1. LuSc4N5 (I4/m): PET-OMat-S (machine-learned potential) (remark: without LO-TO splitting) highest optical phonon frequency at Γ 554 1/cm
2. BP (P-6m2), +1% biaxial strain in the (0001) plane: GFN1-xTB (tight binding) (remark: doubtful) electron effective mass 0.74 m₀; vs experiment: unstrained BP (zincblende, F-43m): electron mass = 0.67 m_e (300 K)
3. TiSn2S3Se3 (P3m1), +1.6% biaxial strain in the (0001) plane: PBE+D3(BJ) (remark: doubtful: the gap is so narrow that the bands may be inverted) directionally averaged hole effective mass (harmonic mean) 0.692 m₀
4. WSiC2 (P63mc): CHGNet 0.3.0 (machine-learned potential) atomic volume 11.5 Å³/atom
5. Ba2Bi2O5 (P2_1/c, #14), -1.2% biaxial strain in the (001) plane: CHGNet 0.3.0 (machine-learned potential) atomic volume 20.2 Å³/atom
6. NiV2 (Fm-3m, #225): SevenNet-0 (machine-learned potential) (remark: without LO-TO splitting) highest optical phonon frequency at Γ 257 1/cm
7. ordered NaAgSe0.25S0.25Te0.5 (I4mm, #107), +1.2% biaxial strain in the (001) plane: r2SCAN ε_zz (z normal to the (001) plane) -1.036 %
8. WSnS4 (P-3m1): r2SCAN+D3(BJ) atomic volume 20.1 Å³/atom
9. PbF2 (Fm-3m), -1.2% biaxial strain in the (001) plane: WC+SOC calculated smallest valence-to-conduction band gap at the same k-point 4.283 eV; vs experiment: unstrained PbF2 (cubic, Fm-3m): band gap = 5.0 eV
10. InAl2Sb3 (P3m1, #156): LDA bulk modulus 53 GPa
11. Ti2ZrC3 (I4/mmm, #139), on the lattice of Ti2VC3: PBEsol avg. NN distance r_NN 2.050 Å, mean bond length between the Zr site and its 6 nearest neighbours 2.138 Å
12. RuNi (R-3m, #166), +2% biaxial strain in the (0001) plane: PBE atomic volume 12.8 Å³/atom
13. BiSbSeTe2, sheet: PBE (remark: doubtful) VBM depth below vacuum 5.23 eV
14. GaSe, sheet: PBE electron affinity 3.99 eV
15. MnVAs2 (P-3m1, #164): PBEsol total magnetic moment per atom 0.70 μB/atom
16. ScIn3Al2N6 (P3m1, #156), +4.5% uniaxial strain along [0001], other dimensions held: PBEsol E_strained − E_unstrained 21.86 meV atom⁻¹, σ_uniaxial (tensile > 0) 11.49 GPa